{"formula": "gaseous CH2ClI", "case": "name: chloroiodomethane", "xc": "PBE0-D3(BJ)//ωB97X-D3(BJ)", "remark": "not checked against measurements", "AEA (anion consists of loosely bound fragments) [eV]": 1.20, "VDE (fragmented anion, loosely held together) [eV]": 3.20}
{"formula": "amorphous ternary oxide containing indium and gallium in a mole ratio of 2 to 1", "case": "O atom (of a hydroxyl; neighbours Ga at 1.91 Å (which has 5 O), Ga at 2.08 Å (5 O), In at 2.52 Å (6 O); H at 0.978 Å; 0.98 Å from the defect) at interstitial H (charge +1; as a hydroxyl; nearest metals Ga at 2.4 Å, In at 2.4 Å, Ga at 2.6 Å, Ga at 2.6 Å and In at 2.8 Å)", "xc": "LAK ΔSCF on r2SCAN geometries", "remark": "a learned potential made the glass; includes a lasting rearrangement of the glass; without the cell's charged background, about 0.2 eV higher per unit of positive charge", "O 1s BE shift vs. mean O BE of the defect-free film [eV]": 1.94}
{"formula": "amorphous In-Ga-Zn oxide (In:Ga:Zn = 5:1:3)", "case": "Ga atom (bonded to 4 O; 2.98 Å from the defect) at interstitial H (charge +1; as a hydroxyl; nearest metals Zn at 2.4 Å, In at 2.7 Å, Ga at 2.8 Å, In at 2.8 Å and Zn at 3.0 Å)", "xc": "r2SCAN", "remark": "such values missed their lab check; a learned potential made the glass", "C_Q(⁷¹Ga) [MHz]": -13.0, "quadrupolar asymmetry parameter ηQ": 0.37}
{"formula": "tetragonal copper dialuminide", "sg": "I4/mcm", "case": "H interstitial migration, tunneling neglected, along the fastest direction [001]", "xc": "PBEsol + harmonic transition-state theory on rescaled r2SCAN geometries and vibrations", "remark": "not checked against measurements; in at least one functional the barrier is too small to resolve; rough, as the barrier is comparable to kT", "log10 diffusivity (m²/s, T = 100 °C)": -7.3, "log10 diffusivity (m²/s, T = 400 °C)": -7.3, "log10 diffusivity (m²/s, T = 800 °C)": -7.3, "Arrhenius activation energy Ea of diffusion at 400 °C [eV]": 0.00, "common logarithm of the diffusion frequency factor D₀ in m²/s at 400 °C": -7.3}